{"formula": "wurtzite AlN", "case": "Li replacing Al next to H at an interstitial site (Li(Al)–Hᵢ), charge 0, spin 1/2, about Cs symmetry, nucleus: Al with 4 N at 1.87 to 1.89 Å, 1.89 Å from the atom with the most spin, mean of 2 alike", "xc": "PBEsol on HSE06 geometries", "remark": "the isotropic part lacks core polarization", "a_iso(²⁷Al) [MHz]": -20.5, "axial part b of the aluminum-27 hyperfine interaction (A∥ = A_iso + 2b) [MHz]": 0.68}
{"formula": "alpha-Al₂O₃", "sg": "#167", "case": "F replacing O next to Mg replacing Al (F(O)–Mg(Al)), charge -1, spin 1/2, about C1 symmetry, nucleus: Al with 5 O at 1.83 to 2.00 Å, 2.69 Å from the atom with the most spin", "xc": "DD-PBE0 on HSE06 geometries", "remark": "this charge is never the stable one; the isotropic part lacks core polarization", "a_iso(²⁷Al) [MHz]": 203, "axial part b of the aluminum-27 hyperfine interaction (A∥ = A_iso + 2b) [MHz]": 10.7}